First-principles data

CaIn2O2Cl4 [C2/m] was studied in vdW-DF-cx, where its energy of formation equals -1.81 eV/atom.
Within HSE06, ZnSb2F12 [R-3] is found to have a calculated least direct gap of 6.59 eV and a calculated band gap with spin-orbit coupling of 6.56 eV.